Computed values

HSE06 run on interstitial F in loosely packed, low-density amorphous InGaZnO4 (4.75 g/cm³), at a site where it rests at charge -1 as a fluoride ion, with F bonded to In at 2.09 Å, In at 2.26 Å, Fermi level at the conduction band minimum, against ½F2 (remark: a learned potential made the glass; not checked against measurements; one site in one model) finished: formation energy of the defect in the -1 charge state = -3.59 eV
HSE06 (relaxed in HSE06) run on interstitial Cl in amorphous In-Ga-Zn oxide (In:Ga:Zn = 2:1:1), at a site where it rests at charge -1 as a chloride ion, with Cl bonded to Zn at 2.34 Å, Zn at 2.37 Å, Ga at 2.69 Å, Fermi level at the conduction band minimum, against ½Cl2 (remark: a learned potential made the glass; not checked against measurements; one site in one model) finished: formation energy of the defect in the -1 charge state = -0.45 eV
r²SCAN+rVV10//rev-vdW-DF2 run on adsorbed C2H5 on ε-TaN(10-11) (N termination) (remark: the same calculation in rev-vdW-DF2 missed its lab check) finished: ΔE_f [CH4(g)/H2(g) reference] = 0.07 eV
optB88-vdW//rev-vdW-DF2 run on CF3C(O)CC(CF)O on Cu(111) (remark: the same calculation in rev-vdW-DF2 missed its lab check) finished: formation energy relative to H2O(g), CH4(g), HF(g) and H2(g) = 10.65 eV